compound & symmetry & case & theory & remark & result \\
\hline
aqueous-phase deprotonation step [Cu(SO$_4$)(H$_2$O)$_5$] → [Cu(SO$_4$)(OH)(H$_2$O)$_4$]⁻ + H⁺ & - & ligand, in any protonation state: sulfate & r²SCAN-D4/SMD//B3LYP-D4 with 12 explicit outer waters & the same calculation in ωB97M-V/SMD missed its lab check; the method's mean absolute error on like measurements is 2.6 log units & −log₁₀ K$_a$ (T = 25 °C) 4.5 \\
alpha-aluminum oxide & - & Pt$_\text{Al}$, charge +1, no free-carrier scattering, 1e20 defects/cm³ & PBEsol (partly with r²SCAN force constants) + T-matrix and Boltzmann transport & the same calculation in r2SCAN missed its lab check on dopants that give free carriers & average defect scattering rate of 2 THz phonons from mass contrast alone 6.1 ns⁻¹; average defect scattering rate of 3 THz phonons from mass contrast alone 130 ns⁻¹; average defect scattering rate of 4 THz phonons from mass contrast alone 470 ns⁻¹; average defect scattering rate of 6 THz phonons from mass contrast alone 73 ns⁻¹; average defect scattering rate of 8 THz phonons from mass contrast alone 66 ns⁻¹; average defect scattering rate of 12 THz phonons from mass contrast alone 39 ns⁻¹ \\
[Au(H$_2$O)$_2$]⁺(aq) + Cl⁻(aq) ⇌ [AuCl(H$_2$O)](aq) + H$_2$O & - & - & ωB97M-V/SMD//B3LYP-D4 with 12 explicit outer waters & this method missed its lab check; the method's mean absolute error on like measurements is 1.8 log units & binding constant expressed as log10 K at 25 °C 7.4; Δ$_r$G° at 25 °C -42.4 kJ/mol \\
O solute atom at a CSL interface of Mo(110) and Ru(0001) & - & one solute atom per 1.05 nm², matched at 15:16 surface cells, rotated by 24.7°, Ru strained by 3% and 0.9% & r2SCAN meta-GGA & this method missed its lab check; an idealized interface, with no sites tried inside the Ru & Δ(2γ_int) per solute atom in the Rice-Wang model, solute on the Ru fracture surface (negative = embrittling) -1.93 eV; ΔW$_{sep}$ per unit area, solute staying with the Ru slab on separation -0.29 J/m2 \\
the reaction SiF3* → SiF2* + F* on Ru/Si-terminated CsCl-type RuSi(110) & - & - & RPBE//rev-vdW-DF2 & - & E$_a$ from the adsorbed reactant 0.90 eV \\
elementary step CCHCH(O)CHCC* + * → CCHCH(O)CCC* + H* on Ru(10-11) & - & - & optB88-vdW//rev-vdW-DF2 & the same calculation in rev-vdW-DF2 missed its lab check & E$_a$ from the adsorbed reactant 1.60 eV \\
gaseous RhH & - & name: rhodium monohydride & ωB97M-V//ωB97X-D3(BJ) & not checked against measurements & vertical IP 8.29 eV; AIE 8.26 eV; EA_v 0.78 eV; adiabatic electron affinity (EA_a) 0.78 eV; anion VDE 0.78 eV \\
Cl⁻ + SnCl$_2$(NSi$_2$H$_6$)⁺ ion-pair channel of gas-phase SnCl$_3$(NSi$_2$H$_6$) under electron impact & - & - & PBE0-D3(BJ)//ωB97X-D3(BJ) & not checked against measurements & thermochemical reaction threshold ΔE(0 K) 7.96 eV \\
tungsten(VI) oxide & P2$_1$/c & Ga$_\text{W}$ & G₀W₀@r²SCAN + r²SCAN relaxation energies & a charge may not be stable; the host's gap is unsure; the carriers probably lie mostly on the host's atoms; not converged with the cell's size; not checked against measurements & E(2+/+) - E$_{VBM}$ 0.93 eV \\
methylated amorphous SiO2 (a model of SiOCH), with 2.8 Si-CH3 and 1.4 OH per nm² & - & inhibitor layer of methanesulfonic acid (bound by MeSO3H + OH* → CH3SO3* + H2O), 1.45 nm² cell & HSE06-D3(BJ)//r²SCAN+rVV10 & r2SCAN+rVV10 missed its lab check on layers' densities and losses; another form might fill its gaps; one patch of a glass that a learned potential made; the slab may have a lower form & number of molecules per unit area at saturation (until sites run out or further molecules gain over 0.5 eV less than the first) 0.7 molecules per nm² \\
reaction Nb(N(CH3)2)5(g) + 4 SiH3Cl(g) → NbSi2(s) + 5 CH3NCH2(g) + 2 SiCl2(g) + 17/2 H2(g) & - & - & ωB97M-V with measured sublimation enthalpies and rev-vdW-DF2's formation energy of the solid & this method missed its lab check & ΔH_298K for the reaction 5.86 eV \\
wurtzite GaN with Gd on 8.33% of the cation sites & - & (0001) film at +1% biaxial strain, one quasi-random Ga44Gd4N48 cell, uniform polarization reversal through the layered hexagonal structure & r²SCAN+rVV10 & not checked against measurements & polarization switching barrier 467.6 meV per formula unit; end-point energy difference of the switching path (final minus initial) at fixed dopant arrangement 0.5 meV per formula unit \\
reaction Hdmap* → dmap* + H* on Ni/Si-terminated NiSi(010) (axes b < a < c) & - & Hdmap: 1-dimethylamino-2-propanol, dmap: 1-dimethylamino-2-propoxide & RPBE//rev-vdW-DF2 & not checked against measurements & reaction energy E$_{rxn}$, non-interacting separate adsorbates -1.05 eV \\
CH$_2$CH$_2$CH$_2$CHCH ring adsorbed on Mo(111) & - & - & detailed balance with unit sticking on r²SCAN+rVV10//rev-vdW-DF2 & the same calculation in rev-vdW-DF2 missed its lab check on binding energies & log10 of the desorption rate constant in s⁻¹ at 200 °C -3.1; log10 of the desorption rate constant in s⁻¹ at 300 °C 0.6; log10 of the desorption rate constant in s⁻¹ at 400 °C 3.1 \\
SiBrCl$_2$(ads) → SiCl$_2$(ads) + Br(ads) on TiSi(210) (Si termination, b < c < a setting) & - & - & optB88-vdW//rev-vdW-DF2 & not checked against measurements & reaction energy E$_{rxn}$, non-interacting separate adsorbates -0.12 eV \\
amorphous In$_2$O$_3$ & - & O atom (neighbours In at 2.12 Å (which has 4 O), In at 2.16 Å (5 O), In at 2.19 Å (5 O), In at 2.55 Å (5 O); 2.62 Å from the defect) at interstitial H (charge -1; as H on metal; nearest metals In at 1.8 Å, In at 2.0 Å, In at 2.8 Å, In at 3.2 Å and In at 3.3 Å) & r²SCAN ΔSCF & not checked against measurements; a learned potential made the glass; usually not the lowest form at this charge; without the cell's charged background, about 0.2 eV higher per unit of positive charge & E$_B$(O 1s) − ⟨E$_B$(O 1s, defect-free film)⟩ -0.21 eV \\